According to rev-vdW-DF2, cubic sodium bismuthide(110) (10.7 Å slab) has a WF of 3.42 eV.

At the r2SCAN+rVV10 level, titanium monosilicide(010) (space group Cmmm) (6.2 Å slab) shows a WF of 3.61 eV.

At the rSCAN level, a sheet of TaSnS4 (remark: doubtful) shows a WF of 5.60 eV.

At the PBEsol level, the (010) surface of Ca2AgGa (space group Amm2) (6.1 Å film) shows a WF of 3.22 eV.

According to PBEsol, PtNiSi2(100) (space group Pmn2_1) (10.6 Å slab) has a WF of 4.95 eV.

According to PBE, YSc2Al2N5(100) (space group C2/m) (4.6 Å slab) has a WF of 4.93 eV.

At the r2SCAN level, a sheet of Ge2Si (space group I4/mmm) (4 monolayers) shows a WF of 4.63 eV.

At the r2SCAN level, a sheet of SnCuO2 (space group P4mm) (1 layer) (remark: doubtful: the k-mesh, or the interpolation on it, may be too coarse) shows a WF of 5.17 eV.

At the PBEsol level, Pt2Sn3(0001) (space group P6_3/mmc) (19.5 Å slab) shows a WF of 4.00 eV.

At the LDA level, the (100) surface of D022 TiAl3 (space group I4/mmm) (5.8 Å film) shows a WF of 4.42 eV.

According to PBEsol, Ta2CrSi6(001) (space group C222) (6.5 Å slab) (remark: doubtful) has a WF of 4.01 eV.

At the PBE level, the (11-20) surface of YGa2 (space group P6/mmm) (4.2 Å film) shows a WF of 4.04 eV.

At the PBEsol level, PtGa(110) (space group P2_13) (10.4 Å slab) shows a WF of 4.76 eV.

According to optB86b-vdW, a (100) film of TaGa3 (thickness ≈ 10 Å) has a WF of 4.61 eV.

According to PW91, ScHf3(0001) (space group P6_3/mmc) (7.6 Å slab) has a WF of 4.15 eV.

According to AM05, rutile vanadium dioxide(001) (4.2 Å slab) has a WF of 4.64 eV. Measurements on VO2 (P21/c) find a work function of 4.81 eV.

At the r2SCAN+rVV10 level, a sheet of GeSb2Se4 (space group R3m) (2 monolayers) (remark: doubtful) shows a WF of 5.81 eV.

At the PBEsol level, a (010) film of WMo2 (roughly 9 Å in thickness, a {110} face of the cubic parent, outermost molybdenum substituted with ruthenium) shows a WF of 4.92 eV.

At the r2SCAN+D3(BJ)-ATM level, a sheet of Sb2TaNbS8 shows a WF of 5.59 eV.

According to PBE, the (111) surface of Ta (space group Im-3m) (16.3 Å film) has a WF of 3.86 eV. Measurements on the (111) surface of Ta (Im-3m) find a work function of 4 eV (single crystal, (111) face, linear temperature fit extrapolated to 0 K, thermionic emission).

According to WC, PbSn(100) (space group Pmma) (11.9 Å slab) has a WF of 4.13 eV.

At the SCAN level, a (100) film of Ag3Sn (about 7 Å thick, with Au for the outermost Ag) shows a WF of 4.76 eV.

According to PBEsol, the (11-20) surface of Al2NP (space group R-3m) (6.3 Å film) (remark: doubtful) has a WF of 4.39 eV.

At the r2SCAN level, C54 titanium disilicide(001) (space group Fddd) (8.6 Å slab) shows a WF of 3.65 eV. As measured, TiSi2 (Fddd) has a work function of 3.95 eV.